When a Ni_Co center in Sc3CoPd2 in P4/mmm (1 in 4) is calculated with PBEsol, the average DOS within approximately ±0.4 eV of the Fermi level is 0.671 states/eV per atom, the spin polarization near the Fermi level is -0.35 % and the maximum spin magnetic moment on a single atom is 0.697 μ_B.
When the (010) surface of Ca2MnBiO6 in C2/m (8.3 Å film) is calculated with r2SCAN+rVV10 (remark: not the ground state), the average DOS within approximately ±0.2 eV of the Fermi level is 0.132 states/eV per atom, the spin polarization near the Fermi level is 99.99 % and the maximum spin magnetic moment on a single atom is 2.753 μ_B.
We ran r2SCAN on Ir substituting for Ru in Zr2RuZn in P4/mmm (1 in 8) and found that its substitutional energy is -0.41 eV.
When a neutral Vac_F center (1-fold site) in TlAlF4 in C2/c (24-atom cell, from the pure elements) is calculated with r2SCAN, the E_form is 6.06 eV.
We ran HSEsol on a vanadium substitutional on Ta in ZrTi2TaN4 in P2/m (1 in 4) (remark: doubtful) and found that its net magnetic moment of the simulation cell (spin only) is 1.926 μ_B.
When InSnO3 in P-31m is calculated with HSE06, the ρ is 5.467 g/cc, the nearest-neighbor distance averaged over all atoms is 2.013 Å, the cell parameter a is 5.481 Å, the lattice parameter c is 6.572 Å and the mean Sn–neighbor distance (3 nearest neighbors) is 1.975 Å.
When a neutral Ti vacancy (next to 6 N) in Ti4NbCN4 in R-3m (40-atom cell) is calculated with PBEsol, the average DOS within approximately ±0.4 eV of the Fermi level is 0.331 states/eV per atom.
We ran PBEsol+DMFT on Pd2NiTe2 in Ibam and found that its theoretical E_gap is 0.00 eV.
We ran PET-MAD-S 1.6 (machine-learned potential) on VP4 in C2/c and found that its formation energy from the elements is -0.41 eV/atom.
When the (100) ZrBi surface in P4/nmm (11.9 Å film) is calculated with PBEsol, the work function φ is 3.93 eV.
We ran r2SCAN on the (111) Cu2P surface in Fm-3m (15.6 Å film) and found that its average DOS within approximately ±0.2 eV of the Fermi level is 0.431 states/eV per atom.
We ran LDA on Sb substituting for Si (site 2 of 2) in alpha-SrSiO3 in C2/c (1 in 6) and found that its theoretical maximum bandgap in the neighbourhood of the Fermi energy is 2.114 eV and its theoretical energy gap between occupied and unoccupied states is 0.426 eV.